Calculated properties

Within optB88-vdW//rev-vdW-DF2, the reaction RhCp(CO)2* → Rh(cyclo[CCHCHCHCH])(CO)2* + H* on Rh(111) precovered with 1.3 (Cp) per nm² (1.57 nm² cell) (remark: the same calculation in rev-vdW-DF2 missed its lab check on clean surfaces' barriers; the barrier may be too high, as the path starts above the reactants' lowest state; the clean surface's value is doubtful) is found to have a difference in gas-referenced transition-state energy between the covered and clean surfaces (covered − clean) of 0.00 eV.
A Mn atom occupying a Ga lattice site in wurtzite gallium nitride (net spin 3 μB at charge +1 and 4 μB at charge 0) was studied in HISS (remark: such values missed their lab check), where its FWHM at 0 K of the luminescence from electron capture by a centre of charge +1 equals 0.53 eV.
Interstitial B (B(i)) diffusion in WSi2 (tungsten disilicide) [I4/mmm] was studied in DFT (r2SCAN) (remark: not checked against measurements), where its migration barrier for 3D diffusion without ZPE correction equals 2.42 eV and its migration energy for three-dimensional diffusion including zero-point energy equals 2.40 eV.
Within RPBE//rev-vdW-DF2, the reaction Mo(N(CH3)2)4* → Mo(N(CH3)2)3* + N(CH3)2* on Mo(110) (remark: the top lies below the separated reactants or products) is found to have an intrinsic activation energy of the surface step, from the adsorbed reactant of -0.04 eV and an Ea,app (from the gas-phase reactant) of -0.52 eV.
The Ge vacancy at the Lomer edge dislocation in Ge [Fd-3m] (Burgers vector 1/2⟨110⟩, line along ⟨110⟩, glide plane (001), core structure: 5/7 ring, one defect per 16.1 Å of line) was studied in HSE06 on r2SCAN geometries (remark: the same calculation in r2SCAN missed its lab check in Si; an electronic state is unsure; the crystal between the cell's cores is strongly sheared), where its defect–dislocation interaction energy, attraction counted as positive, Fermi energy 0.05 eV above the valence band edge equals 1.49 eV and its defect–dislocation interaction energy, attraction counted as positive, Fermi energy 0.14 eV above the valence band edge equals 1.49 eV.
Within optB88-vdW//rev-vdW-DF2, the reaction Ru(dmbd)(CO)3* → Ru(CO)3* + dmbd* on Ru(10-15) (dmbd: 2,3-dimethylbutadiene) (remark: the same calculation in rev-vdW-DF2 missed its lab check; the path may rise further; it probably has a faster way to split; only an estimate, as no saddle converged) is found to have an intrinsic activation energy of the surface step, from the adsorbed reactant of 0.79 eV and an Ea,app (from the gas-phase reactant) of -3.06 eV.
Within RPBE, Al (aluminum) [Fm-3m] (in shear on (111) along [1-10], other stresses relaxed) (remark: not checked against measurements; in r2SCAN an instability sets in before the peak) is found to have a shear strain (engineering) at peak stress of 19.6 %.
A Ga atom (bonded to 5 O; 3.54 Å from the defect) at interstitial H (charge -1; as H on metal; nearest metals Zn at 1.6 Å, Ga at 1.8 Å, Zn at 2.8 Å, Zn at 2.9 Å and Ga at 2.9 Å) in amorphous In-Ga-Zn-O (In:Ga:Zn = 1:3:2) was studied in HSE06 on r2SCAN geometries (remark: such values missed their lab check; a learned potential made the glass; usually not the lowest form at this charge; the sign means little, as η is near 1), where its ⁷¹Ga quadrupole coupling C_Q (eQV_zz/h) equals -21.3 MHz.
the reaction cyclo[CH2CH2CHCHCH]* → CpH* + H* on Si-terminated HfSi(210) (axes b < c < a) was studied in harmonic transition-state theory on rev-vdW-DF2 (remark: this method missed its lab check on barriers), where its decadic logarithm of the forward rate coefficient in s⁻¹ at 200 °C equals 7.6, its decadic logarithm of the forward rate coefficient in s⁻¹ at 300 °C equals 8.6, its decadic logarithm of the forward rate coefficient in s⁻¹ at 400 °C equals 9.3 and its log10 of the reverse reaction rate per site in s⁻¹ at unit coverages and 300 °C equals 8.2.
gaseous ReO2H⁺ (doublet, cation of: hydridodioxorhenium) was studied in ωB97X-D3(BJ), where its harmonic vibrational wavenumber (mode 1 of 6, in increasing order) equals 369 cm^-1, its harmonic vibrational wavenumber (mode 2 of 6, in increasing order) equals 541 cm^-1, its harmonic vibrational wavenumber (mode 3 of 6, in increasing order) equals 736 cm^-1, its harmonic vibrational wavenumber (mode 4 of 6, in increasing order) equals 1088 cm^-1, its harmonic vibrational wavenumber (mode 5 of 6, in increasing order) equals 1163 cm^-1 and its harmonic vibrational wavenumber (mode 6 of 6, in increasing order) equals 2210 cm^-1.
Within HSE06 ΔSCF on HSE06+D3(BJ) geometries, an O atom (bonded to 1 S at 1.57 Å and 1 Si at 1.69 Å with an angle of 148°; 0.0 Å from the defect's centre; 0.3 Å into the amorphous SiO2 from the interface) at an O dangling bond (backed by one Si) (charge +1; 0.3 Å into the amorphous SiO2 from the interface) in a stack of a-SiO2/ML-MoS2 (remark: atoms' shifts narrowly missed their lab check; one small model of the interface; atoms move off their sites) is found to have an EB(O 1s, with defect) − EB(O 1s, same atom without defect) of 1.22 eV.
non-polar orthorhombic HfO2 (space group Pbcn) co-doped with 3.12 cat.% Y and 3.12 cat.% Nb (stress-free, one quasi-random Hf30YNbO64 cell) was studied in HSE06 on r2SCAN+rVV10 geometries (remark: not checked against measurements), where its theoretical band gap (counting any defect levels) equals 5.22 eV.
Within DD-RSH-CAM, a Si atom occupying a B lattice site in h-boron nitride (remark: this method missed its lab check) is found to have a most positive thermodynamically stable charge state of 1 e and a lowest stable charge state of -1 e.
Within rev-vdW-DF2, Ta(CH3O)3(NH3)_ad on N-term. ε-TaN(10-11) is found to have a closest Ta(ads)–N(surf) contact of 2.19 angstrom, a shortest bond from adsorbate Ta to surface Ta of 2.72 angstrom, a closest O(ads)–Ta(surf) contact of 2.12 angstrom, a longest Ta-O bond length in the adsorbate of 2.13 angstrom, an adsorbate C–O bond length of 1.43 angstrom and an adsorbate Ta–N bond length of 2.26 angstrom.
Within rev-vdW-DF2//r2SCAN+rVV10, EtCOOH adsorbed on hydroxylated monoclinic HfO2(-111), with 2.3 terminal OH and 2.3 bridging OH per nm² (coverage 0.76 per nm², intact) (remark: not checked against measurements; at best metastable, as a reacted form is lower in r2SCAN+rVV10) is found to have an energy of adsorption, negative when adsorption is favorable of -1.47 eV.
An In atom (with a share of the trapped electrons; neighbours O at 2.21, 2.22, 2.22 and 2.29 Å; nearest metal Zn at 3.04 Å; 1.96 Å from the defect) at an O vacancy (charge 0; the missing O was bonded to 3 In; nearest metals In at 2.0 Å, In at 2.1 Å, In at 2.3 Å, In at 2.9 Å and Zn at 3.2 Å) in amorphous In-Ga-Zn-O (In:Ga:Zn = 10:1:1) was studied in LAK ΔSCF on r2SCAN geometries (remark: not checked against measurements; a learned potential made the glass; it may ionize in a larger cell), where its In 3d XPS binding energy shift vs. the mean over In atoms in the defect-free film equals -0.05 eV.
Within hybrid DFT (HSE06), O_i defect in amorphous In-Ga-Zn oxide, cation ratio In:Ga:Zn = 3:1:1 (at a site where it rests at charge 0 as a peroxide ion, with O bonded to Zn at 1.96 Å, In at 2.22 Å, In at 2.26 Å, and O bonded to Ga at 2.03 Å, Zn at 2.05 Å, In at 2.59 Å) (remark: a learned potential made the glass; not checked against measurements, and a related check on crystals missed; the RPA puts such levels lower in energy; one site in one model) is found to have a (−2/0) defect level below the bottom of the conduction band of 0.85 eV.
an La atom dissolved interstitially in amorphous La2O3 (charge +3, mean over cells) was studied in DFT (r2SCAN) (remark: not checked against measurements; a learned potential made the glass; a saddle is unconfirmed; may be too low, as a lower state was found; a lower path may be missing), where its diffusion barrier for 10 Å of travel starting at the global-minimum site equals 5.69 eV.
Within a collision-limit estimate on CCSD(T)//PBE0-D3(BJ), the gas-phase reaction MoMeF5 → MoF5 + Me (remark: not checked against measurements) is found to have an upper-bound log10 k(p→∞) at 200 °C, with k in s⁻¹ of 6.9, an upper-bound log10 k(p→∞) at 300 °C, with k in s⁻¹ of 9.0 and an upper-bound log10 k(p→∞) at 400 °C, with k in s⁻¹ of 10.4.
an adlayer of EtCp on Ni/Si-terminated NiSi(010) (axes b < a < c) (1.73 nm² cell) was studied in RPBE//rev-vdW-DF2 (remark: not checked against measurements; lies above a mixture of thinner and denser layers in rev-vdW-DF2), where its average formation energy per adsorbate at a coverage of 4.0 nm⁻², relative to gas-phase CH4 and H2 equals 8.74 eV.
An In atom (neighbours O at 1.99, 2.09, 2.15, 2.17 and 2.23 Å; nearest metal Zn at 2.93 Å; 2.33 Å from the defect) at an O vacancy (charge +2; the missing O was bonded to 3 In and 1 Zn; nearest metals In at 2.3 Å, In at 2.3 Å, Zn at 2.6 Å, In at 2.6 Å and In at 3.7 Å) in amorphous In-Ga-Zn-O (In:Ga:Zn = 5:1:3) was studied in r2SCAN ΔSCF (remark: not checked against measurements; a learned potential made the glass; without the cell's charged background, about 0.2 eV higher per unit of positive charge), where its In 3d XPS binding energy shift vs. the mean over In atoms in the defect-free film equals 0.10 eV.
gaseous ReMe3 (name: trimethylrhenium) was studied in ωB97M-V//ωB97X-D3(BJ), where its Re(5d) character of the attached electron's orbital at the anion's equilibrium geometry equals 58 %, its Re(6s) character of the attached electron's orbital at the anion's equilibrium geometry equals 31 %, its fraction of the relaxed anion's excess-electron orbital outside the occupied free-atom shells equals 4 % and its rms radius of the added electron's orbital at the anion equilibrium geometry equals 1.9 angstrom.
Within r2SCAN-D4//ωB97X-D3(BJ), the gas-phase dissociative ionization e⁻ + FeCpCl → FeCp⁺ + Cl + 2 e⁻ (remark: not checked against measurements) is found to have a thermochemical reaction threshold ΔE(0 K) of 11.46 eV.
Within r2SCAN+rVV10, the Cu(111) surface carrying 1.5 adsorbed chlorine atoms per nm², with no termination before adsorption (0.66 nm² cell) (remark: this method missed its lab check on level shifts) is found to have a WF of 5.02 eV and a work function shift with respect to the unmodified surface of 0.07 eV.